Computed values

ordered Hf$_{0.5}$Zr$_{0.5}$O$_{2}$ in Pc, monoclinic, Al atom occupying a Zr lattice site neighboring a Si atom occupying a Hf lattice site, polar orthorhombic phase, alternating Hf and Zr (001) layers, charge state -1, C1 symmetry by RPBE at r2SCAN's lattice -> mean Si–O distance over 3 neighbors of the defect Si atom in a 96-site cell with one k-point 1.770 angstrom